gaseous Mo(NtBu)H2, name: (tert-butylimido)dihydridomolybdenum / PBE0-D3(BJ)//ωB97X-D3(BJ) (remark: not checked against measurements) / first vertical ionization energy 8.21 eV / AIE 6.73 eV / E(neutral) − E(anion) with both at the neutral equilibrium geometry 0.61 eV / adiabatic electron affinity (AEA) 1.04 eV / anion VDE 1.69 eV
As-site-doped GaAs (F-43m) with 8.1×10²⁰ Si atoms per cm³ (3.7% of that sublattice), periodically repeated neutral dopants, lattice constants fixed at the undoped r2SCAN values / r2SCAN meta-GGA (remark: not checked against measurements) / difference in Fermi level depth in the valence band (with SOC minus without, undoped host, rigid bands, equal hole count) 0.097 eV
electron-induced loss of a singly charged chlorine cation from gas-phase ZrOCl2 leaving neutral ZrOCl and 2 free electrons / B2GP-PLYP-D3(BJ)//ωB97X-D3(BJ) (remark: not checked against measurements) / 0 K thermochemical threshold energy 17.95 eV
Nb at the coincidence interface of Mo(110) with N-terminated TiN(111), one solute atom per 0.98 nm², matched at 14:13 surface cells, rotated by 0.8°, TiN strained by 0.2% and -2.7% / DFT (PBEsol) (remark: the same calculation in r2SCAN missed its lab check; an idealized interface, with no sites tried inside the TiN; the fracture surfaces are metastable) / Rice-Wang strengthening energy per solute atom (positive = strengthening, negative = embrittling), solute remaining on the TiN surface -2.33 eV
Zr(cyclo[CCHCHCHCH]) adsorbed on Si-terminated ZrSi2(021) (axes c < a < b) / rev-vdW-DF2 (remark: this method missed its lab check) / formation energy referenced to solid Zr and gas-phase CH4 and H2 3.63 eV
Mo(110) with one threefold-site O atom per two top-layer Mo atoms (2×1 periodicity), S atom (bonded to H and C, and to 2 Mo of the surface) of intact adsorbed EtSH, 0.89 nm⁻² coverage / PBEsol ΔSCF on r2SCAN+rVV10 geometries (remark: not checked against measurements; at best metastable, as a reacted form is lower) / core-level S 2p3/2 binding-energy shift (relative to S bonded to H and C in gaseous EtSH, after adding the adsorbate-free surface's work function) -0.18 eV
β-phase Si3N4 (0001) surface with areal densities of 6.0 NH2/nm² and 6.0 NH/nm², band of the N-H stretch of weakly hydrogen-bonded NH bonded to two Si (one mode per cell) at the reacting site before the step N-MoF5* + N2H4 → N-MoF4(NHNH2)* + HF (earlier: MoF6 binds at N-H and loses F as HF; one surface proton had also moved), cell area 1.5 nm² / rev-vdW-DF2 (remark: not checked against measurements) / per-cell infrared absorption intensity for light polarized normal to the surface 14 km/mol
low-density non-crystalline InGaZnO4 (mass density 4.75 g/cm³), Zn atom (bonded to 4 O; 3.40 Å from the defect) at interstitial H (charge +1; as a hydroxyl; nearest metals Ga at 2.4 Å, In at 2.6 Å, Zn at 2.8 Å, Ga at 3.2 Å and Zn at 3.3 Å) / HSE06 on r2SCAN geometries (remark: such values missed their lab check; a learned potential made the glass) / zinc-67 quadrupolar coupling C_Q 14.0 MHz
Ce-doped tetragonal Hf0.5Zr0.5O2 (P42/nmc) with 3.12% of the cation sites substituted, zero stress, one Zr16Hf15CeO64 special quasirandom structure (SQS) / r2SCAN+rVV10 / effective coordination number of oxygen 3.3 / d_mean(O), bond length 2.153 Å
NiAl [Pm-3m], in compression along [111], other stresses relaxed / r2SCAN meta-GGA (remark: past the first instability in r2SCAN) / ρv² of the softest acoustic phonon as q → 0 (compressive strain ε = 12%) 4.9 GPa / ρv² of the softest acoustic phonon as q → 0 (compressive strain ε = 20%) -89.2 GPa / ρv² of the softest acoustic phonon as q → 0 (compressive strain ε = 30%) -349.4 GPa
O-vacancy defect near the SiO2–4H-SiC(11-20) interface, at a depth of 2.0 Å in amorphous SiO2 from interface 1, 2-fold coordinated by Si / TASK (remark: one site in one model; one charge is only metastable; the same calculation in HSE06 missed its lab check) / +2/0 CTL referenced to the 4H-SiC VBM -0.10 eV / +1/0 CTL referenced to the 4H-SiC VBM -0.34 eV
gaseous Mo(O2CH)2, name: bis(formato)molybdenum / ωB97M-V without VV10//ωB97X-D3(BJ) (remark: not checked against measurements) / mean static electronic polarisability 10.3 Å^3
TMS-functionalized α-cristobalite SiO2(101) with 2.4 O-TMS and 2.4 OH per nm², C atom (in a molecule with no bond to the surface; bonded to H and 2 O) of intact adsorbed HCOOH, 0.61 nm⁻² coverage / r2SCAN ΔSCF on r2SCAN+rVV10 geometries (remark: not checked against measurements; one of several forms of this termination; at best metastable, as a reacted form is lower) / initial-state part of the C 1s shift (relative to C bonded to H and 2 O in gaseous HCOOH) -0.02 eV
imidazole adsorbed on bare TiN(100), 0.86 intact molecules per nm² / rev-vdW-DF2 / shortest bond from adsorbate N to surface Ti 2.26 Å
α-alumina, P incorporated on the Al sublattice (P_Al), charge -4, atom: Al with 3 O at 1.79 to 1.80 Å and 1 P at 2.23 Å, 2.2 Å from the defect / r2SCAN ΔSCF (remark: such values missed their lab check, which had only other elements) / change in aluminum 2p binding energy from its perfect-crystal value -2.43 eV / Al 2p initial-state CLS vs. defect-free bulk -2.06 eV / final-state contribution to the Al 2p core-level shift relative to the perfect crystal -0.37 eV
clean (111) surface of copper, band of the rock of CH2 bonded to C and S (mixed with the rock of CH3 bonded to C; one mode per cell) at the reacting site after the step EtSH → SEt* + H* (EtSH dissociates at a bond to H), cell area 0.9 nm² / DFT (PBEsol) (remark: such values missed their lab check in r2SCAN+rVV10; the product may have lower forms) / harmonic normal-mode frequency 720 cm⁻¹
amorphous HfO2 with a surface OH density of 6.7 nm⁻², C atom (bonded to 3 H and C; one of 4 alike) of intact adsorbed SiH3(NiPr2), 0.84 nm⁻² coverage / r2SCAN+rVV10 (remark: one small patch, and a learned potential made the glass) / d_C-H 1.09 Å / C-C bond distance 1.53 Å / height h above the top non-H atom of the adsorbate-free slab 2.6 Å
aqueous conversion of [Ca(HPO4)(H2O)7] (dodecahedral, singlet, ligand bound by 1 phosphoryl O, protonated at phosphoryl O) to [Ca(HPO4)(H2O)5] (octahedral, singlet, ligand bound by 1 phosphoryl O, protonated at phosphoryl O), balanced by liquid water; ligand, in any protonation state: phosphate / LC-ωPBE-D3(BJ)/SMD//B3LYP-D4 with no outer waters (remark: not checked against measurements) / change in standard Gibbs free energy at 25 °C -13.5 kJ mol⁻¹
Ni(CH3CH(CH3)NC(CH2)NCH(CH3)CH3)(iPr-amd) adsorbed on Ni/Si-terminated NiSi(111), iPr-amd: N,N'-diisopropylacetamidinate / RPBE//rev-vdW-DF2 (remark: the same calculation in rev-vdW-DF2 missed its lab check; some starts fell apart, so it may be short-lived) / E_form using solid Ni and CH4, NH3 and H2 gases as references 18.03 eV
bare InAs(110) surface, reaction HfCl4 → HfCl3* + Cl* (dissociative adsorption), 1.57 nm² surface cell / transition-state theory on RPBE//r2SCAN+rVV10 (remark: r2SCAN+rVV10 missed its lab check on barriers) / log10 r (r in s⁻¹ per free site), from the gas phase at 1 Torr and 300 °C -3.9 / log10 r (r in s⁻¹ per free site), from the gas phase at 1 Torr and 400 °C -3.1
MoSi2 [I4/mmm], Re on Mo's site / RPBE + defect scattering theory (remark: not checked against measurements; only the initial slope, as a whole at.% may add far less; may not be converged with the cell's size) / isotropic average of the dilute-limit defect resistivity per at.% 16.2 μΩ cm per at.%
reaction Zr(OH)3(g) → Zr(OH)2(g) + OH(g) / CCSD(T)//ωB97X-D3(BJ) (remark: not checked against measurements; a ground state's spin is unsure) / D_0 5.79 eV
Ta(NMe2)5 adsorbed on θ-TaN(0001), with a full layer of NH in the places of the next N, 1.12 intact molecules per nm² / r2SCAN+rVV10 (remark: an idealized termination) / net QTAIM charge of the adsorbate -0.01 e / change in surface work function due to the adsorbate -0.24 eV
clean Si0.5Ge0.5(001)-(2×1), coherently strained to the Si lattice constant (−2.0%), reaction SiH4(g) → SiH3* + H* (dissociative adsorption; SiH3 goes to the Si atom and H to the Ge atom) at the two atoms of one dimer (bare Si and bare Ge), 2.36 nm² surface cell / transition-state theory on RPBE//r2SCAN+rVV10 (remark: r2SCAN+rVV10 missed its lab check on barriers; one random arrangement of the alloy) / log10 r (r in s⁻¹ per free site), from the gas phase at 1 Torr and 400 °C -2.3 / log10 r (r in s⁻¹ per free site), from the gas phase at 1 Torr and 600 °C -1.0 / log10 r (r in s⁻¹ per free site), from the gas phase at 1 Torr and 800 °C -0.1 / log10 r (r in s⁻¹ per free site), from the gas phase at 1 Torr and 1000 °C 0.5
dissociation of adsorbed AlH2Cl into adsorbed AlH2 and Cl on Ir(111) / harmonic transition-state theory on rev-vdW-DF2 (remark: this method missed its lab check on barriers; the barrier may be far too high, as the path may not begin at the reactant's lowest pose) / reactive sticking coefficient at 300 °C (log10) 0.0
M-phase (P21/c) ZrO2 (100) film with 6 layers of metal ions and vacuum on both sides, with 1 adsorbed NH3 per face in a 28 Å² surface unit cell / one-shot HSE06 on r2SCAN+rVV10 orbitals and geometries (remark: not checked against measurements; sensitive to the arrangement of H; the k-mesh can miss a band edge) / bulk-referenced electron affinity (average of the two surfaces) 1.25 eV
reaction P(CF3)3(g) → P(CF3)2(g) + CF3(g) / r2SCAN-D4//ωB97X-D3(BJ) (remark: not checked against measurements) / D_0 2.72 eV
amorphous Al2O3 between W(110) electrodes with 6.2 more O per nm², added O atom (bonded to 6 W at 1.95 to 2.63 Å; 3.3 Å into the electrode from the electrode's outer plane) at interstitial O (3.3 Å into the electrode from the electrode's outer plane) in a stack / r2SCAN ΔSCF (remark: atoms' shifts narrowly missed their lab check; one small model of the interface; the stack has a lower, rebuilt form; the shift's zero is unsure by a few tenths of an eV; includes this model's interface dipole) / ΔBE(O 1s) vs. the defect-free a-Al2O3 average at 3–5.5 Å from the metal 0.04 eV
CdTe [F-43m], extrinsic stacking fault on (111), repeated every 49 Å / r2SCAN meta-GGA (remark: not checked against measurements; a shift away from the gap comes only from the repetition) / calculated bandgap narrowing -0.005 eV / valence-band offset relative to the perfect crystal (positive when the edge is higher) 0.004 eV / CBM shift relative to the perfect crystal 0.008 eV
gaseous Zr(MeCp)2(OMe), name: methoxobis(methylcyclopentadienyl)zirconium / ωB97M-V without VV10//ωB97X-D3(BJ) (remark: not checked against measurements) / mean static electronic polarisability 27.6 Å^3
Mo2N [I41/amd], Cu on N's site, rich limits set by the pure elements or spontaneous vacancies, ignoring other compounds / PBEsol on r2SCAN geometries (remark: not checked against measurements; the host's order may not be its lowest; the perfect host can distort, which makes this less sure) / solution energy of Cu under Mo-rich conditions, relative to bulk Cu 4.17 eV / solution energy of Cu under N-rich conditions, relative to bulk Cu 4.76 eV
HfF4(100), ligand transfer F* + BCl3 → Cl* + BFCl2, which hands Cl to a top Hf atom (originally bonded to 6 F), 1.52 nm² cell / r2SCAN+rVV10 (remark: not checked against measurements) / E_ads before reaction (negative = bound) -0.60 eV / energy of reaction between the separated reactants and the separated products -0.37 eV / ΔE_rxn (separated reactants → adsorbed products, before desorption) -0.65 eV / energy of the desorbed gaseous product relative to its adsorbed state 0.28 eV